Calculated properties

According to r2SCAN+SOC, the (110) surface plane of LaCaS₂ (P4/mmm) (film thickness 11.5 Å) has an electronic density of states near the Fermi level (within about 0.2 eV) of 0.351 states/eV per atom.
According to DFT-LDA, a neutral vacant Sb site (Va_Sb) (site 5 of 6) in Al₅InSb₆ (Pm) (24-site supercell, all Δμ = 0 relative to the elemental phases) has a formation energy of 3.51 eV.
At the r2SCAN+D3(BJ)+SOC level, CaSrSb (I4/mmm) shows a harmonic mean of the directional hole effective masses of 1.492 mₑ.
According to r2SCAN+rVV10, In-site Pb (Pb_In) in AlInZnTe₄ (I-4) (1-in-8 replacement) (remark: doubtful: it includes the strain energy of another functional's geometry) has an energy of substitution of 1.19 eV.
According to HSE06 hybrid DFT, the (001) surface plane of BiIn₂Te (Cmcm) (film thickness 15.3 Å) has an electron work function of 4.39 eV.
According to r2SCAN+SOC, the (110) surface plane of Pt₁₀GeSi₄ (C2/m) (film thickness 10.7 Å) (remark: doubtful: it includes the strain energy of another functional's geometry) has a surface energy of 2.00 J m⁻².
At the HSE06 hybrid DFT level, Al₅Co₆Ta (Cmmm) shows an electronic density of states near the Fermi level (within about 0.4 eV) of 0.308 states/eV per atom, a spin polarization near EF of 8.06 % and a maximum local spin moment of 0.952 μB.
At the GGA-PBEsol level, I-site Te (Te_I) in a sheet of PtLaI (1-in-8 replacement) (remark: doubtful) shows an electron work function of 4.69 eV.
According to SevenNet-l3i5 (machine-learned potential), SnCdK₂S₄ (I-42m) has a volume of 26.8 A^3/atom.
At the r2SCAN meta-GGA level, In-site Ga (Ga_In) (next to 3 Pd, 2 Pt and 6 Ti) in In₂PdPtTi₂ (P-6m2) (1-in-12 replacement) shows a cell length a of 4.621 Å, a length of lattice vector c of 5.546 Å, an avg. dopant–NN distance (11 neighbors) of 2.801 Å and a per-atom volume change ΔV/V0 of -0.978 %.
According to DD-RSH-CAM, a neutral vacant Tl site (Va_Tl) in Tl₂LiSbCl₆ (C2/m) (30-atom host supercell) has a calculated widest band gap in the vicinity of the Fermi level of 2.462 eV, a calculated energy gap between occupied and unoccupied states of 1.812 eV, a total spin magnetic moment of the cell of 1 μB and a maximum local spin moment of 0.217 μB.
According to r2SCAN meta-GGA, Mo-site Nb (Nb_Mo) (site 2 of 4) in Mo₅W₃ (P4mm) (1-in-20 replacement) has a cell length a of 4.472 Å, a length of lattice vector c of 6.325 Å, an avg. dopant–NN distance (8 neighbors) of 2.756 Å and a per-atom volume change ΔV/V0 of 0.386 %.
According to r2SCAN meta-GGA, the (001) surface plane of SnTi₄Te₈ (F-43m) (film thickness 16.9 Å) (remark: doubtful) has a surface energy of 0.18 J m⁻².
At the r2SCAN meta-GGA level, the (101) surface plane of Al₄Ta₂Zr (I4/mmm) (film thickness 8.4 Å) shows a surface energy of 2.06 J m⁻².
At the HSE06 hybrid DFT level, the (0001) surface of Pt2Cu (R-3m) (13.2 Å film) shows an electronic density of states near the Fermi level (within about 0.2 eV) of 0.595 states/eV per atom.
According to HSE06 hybrid DFT, a two-dimensional crystal of VMo₂Se₆ (Cm) (1 monolayer) has a calculated bandgap of 0.71 eV.
At the r2SCAN meta-GGA level, V₄Se₃S (Pm) shows an electronic density of states near the Fermi level (within about 0.4 eV) of 0.783 states/eV per atom and a mixing energy relative to VS and VSe in the Pnma structure of 15.53 meV per atom.
At the r2SCAN meta-GGA level, Al substituting for In in Mg6In2N (P4/mmm) (1 in 8) shows an electronic density of states near the Fermi level (within about 0.4 eV) of 0.296 states/eV per atom.
According to r2SCAN meta-GGA, a neutral C interstitial (Cᵢ) in Bi₃Ca₉N₂ (P-3m1) (28-atom host supercell) has an electronic density of states near the Fermi level (within about 0.4 eV) of 0.094 states/eV per atom.
According to TASK, the (010) surface plane of In₃Se₂S₂ (C2/m) (film thickness 7.7 Å) has an ionization potential of 6.13 eV.
According to PBEsol+D3(BJ), a neutral vacant K site (Va_K) (next to 2 F and 4 H) in K₄H₃F (I4/mmm) (32-atom host supercell) has a total spin magnetic moment of the cell of 0.998 μB and a maximum local spin moment of 0.072 μB.
At the r2SCAN meta-GGA level, the (100) surface of Pt2AuGa2 (P4/mbm) (11.1 Å film) shows a surface energy of 1.25 J m⁻².
According to SOGGA, a slab cut parallel to the (0001) plane of CuPd₃ (ca. 9 Å thick, outermost copper exchanged for gold) has an electron work function of 5.33 eV.
According to r2SCAN meta-GGA, a neutral O interstitial (Oᵢ) in Ga₂In₂ScN₅ (R3m) (30-atom host supercell) has a largest displacement magnitude among host-lattice atoms of 0.519 Å.